Y3Se2S2 (C2/m)
functional: MACE-MPA-0 (machine-learned potential)
remark: without LO-TO splitting
maximum zone-center phonon frequency (no LO-TO splitting): 266 cm^-1

LaZn3Si (I4mm)
functional: DFT (PBEsol)
remark: without LO-TO splitting
maximum zone-center phonon frequency (no LO-TO splitting): 313 cm^-1

Ca2BiF (P2_1/c)
functional: DFT (PBEsol)
remark: without LO-TO splitting
maximum zone-center phonon frequency (no LO-TO splitting): 357 cm^-1

Au5Cu3 (P4/mmm)
functional: MACE-MPA-0 (machine-learned potential)
remark: without LO-TO splitting
maximum zone-center phonon frequency (no LO-TO splitting): 183 cm^-1

TiRu3RhAl3 (P4mm)
functional: DFT (PBEsol)
remark: without LO-TO splitting
maximum zone-center phonon frequency (no LO-TO splitting): 377 cm^-1

NbW4Mo2 (Fmm2)
functional: PET-OMAD-S (machine-learned potential)
remark: without LO-TO splitting
maximum zone-center phonon frequency (no LO-TO splitting): 233 cm^-1

Bi3TeSe3 (P2_1/m)
functional: MACE-MPA-0 (machine-learned potential)
remark: doubtful: it relaxed to a cell whose proportions differ from the given one's by over 8%; without LO-TO splitting
maximum zone-center phonon frequency (no LO-TO splitting): 169 cm^-1

Cu2FeAlO4 (P-3m1)
functional: rigid-ion Morse (force field)
remark: without LO-TO splitting
maximum zone-center phonon frequency (no LO-TO splitting): 954 cm^-1

Mn2Fe5Al (I4/mmm)
functional: MACE-MPA-0 (machine-learned potential)
remark: without LO-TO splitting
maximum zone-center phonon frequency (no LO-TO splitting): 333 cm^-1

Co6Ni3Cu (Amm2)
functional: DFT (PBEsol)
remark: without LO-TO splitting
maximum zone-center phonon frequency (no LO-TO splitting): 304 cm^-1

Ba2CdP2 (Cmc21)
functional: PET-OMAD-S (machine-learned potential)
remark: without LO-TO splitting
maximum zone-center phonon frequency (no LO-TO splitting): 240 cm^-1

MnRh5In4 (P4/mmm)
functional: MACE-MPA-0 (machine-learned potential)
remark: without LO-TO splitting
maximum zone-center phonon frequency (no LO-TO splitting): 211 cm^-1

Rh2Ni3 (Immm)
functional: PET-OMat-S (machine-learned potential)
remark: without LO-TO splitting
maximum zone-center phonon frequency (no LO-TO splitting): 244 cm^-1

HfTiNbPd (P4mm)
functional: PET-MAD-S 1.6 (machine-learned potential)
remark: without LO-TO splitting
maximum zone-center phonon frequency (no LO-TO splitting): 248 cm^-1

CaLaPd4Ge2 (P-6m2)
functional: PET-OMat-S (machine-learned potential)
remark: without LO-TO splitting
maximum zone-center phonon frequency (no LO-TO splitting): 196 cm^-1

Rb2CaCl2I2 (I4/mmm)
functional: DFT (PBEsol)
remark: without LO-TO splitting
maximum zone-center phonon frequency (no LO-TO splitting): 278 cm^-1

CaAu4Ag2 (I4/mmm)
functional: PET-OMat-S (machine-learned potential)
remark: without LO-TO splitting
maximum zone-center phonon frequency (no LO-TO splitting): 200 cm^-1

Ti2HgBr4 (C2/m)
functional: DFT (PBEsol)
remark: without LO-TO splitting
maximum zone-center phonon frequency (no LO-TO splitting): 331 cm^-1

Pb3S2Br2 (C2/m)
functional: DFT (PBEsol)
remark: without LO-TO splitting
maximum zone-center phonon frequency (no LO-TO splitting): 233 cm^-1

CaLa2O2 (I4/mmm)
functional: DFT (LDA)
remark: without LO-TO splitting
maximum zone-center phonon frequency (no LO-TO splitting): 424 cm^-1

SrNiSi2 (R3m)
functional: DFT (PBEsol)
remark: without LO-TO splitting
maximum zone-center phonon frequency (no LO-TO splitting): 357 cm^-1

Ti2NbSn (Cmcm)
functional: PET-OMat-S (machine-learned potential)
remark: without LO-TO splitting
maximum zone-center phonon frequency (no LO-TO splitting): 276 cm^-1

MnGaGe (I4/mmm)
functional: MACE-MPA-0 (machine-learned potential)
remark: without LO-TO splitting
maximum zone-center phonon frequency (no LO-TO splitting): 213 cm^-1

MoNiB2 (Pnma)
functional: DFT (PBEsol)
remark: without LO-TO splitting
maximum zone-center phonon frequency (no LO-TO splitting): 895 cm^-1

Sc3Zn4Si2 (P-62m)
functional: DFT (PBEsol)
remark: without LO-TO splitting
maximum zone-center phonon frequency (no LO-TO splitting): 349 cm^-1

Mg2NiBr6 (C2/m)
functional: rVV10
remark: without LO-TO splitting
maximum zone-center phonon frequency (no LO-TO splitting): 284 cm^-1

ScZrZn2 (P4/mmm)
functional: PET-OMAD-S (machine-learned potential)
remark: without LO-TO splitting
maximum zone-center phonon frequency (no LO-TO splitting): 209 cm^-1

ZrNi5B2 (Immm)
functional: DFT (PBEsol)
remark: without LO-TO splitting
maximum zone-center phonon frequency (no LO-TO splitting): 569 cm^-1

Pt3AgGa2 (P4/mmm)
functional: PET-MAD-S 1.6 (machine-learned potential)
remark: without LO-TO splitting
maximum zone-center phonon frequency (no LO-TO splitting): 224 cm^-1

LaMnSbO6 (P312)
functional: DFT (PBEsol)
remark: without LO-TO splitting
maximum zone-center phonon frequency (no LO-TO splitting): 669 cm^-1

Fe4CoAl (P4/mmm)
functional: PET-OMat-S (machine-learned potential)
remark: without LO-TO splitting
maximum zone-center phonon frequency (no LO-TO splitting): 324 cm^-1

Fe3Ir (R-3m)
functional: DFT (PBEsol)
remark: without LO-TO splitting
maximum zone-center phonon frequency (no LO-TO splitting): 303 cm^-1